[DFT-r2SCAN] N2 Ta1 Ti1 [I4_1/amd, No. 141], diffusion of interstitial Nb, alloy with ordered site occupancies: Q_B(Nb, TS) from Bader charge analysis = 1.17 e, transition-state niobium magnetic moment = 0 Bohr magnetons, relaxation volume at the saddle point = 26.1 Å^3, shortest Nb-N interatomic distance at the saddle point = 2.04 Å, shortest Nb-Ti interatomic distance at the saddle point = 2.25 Å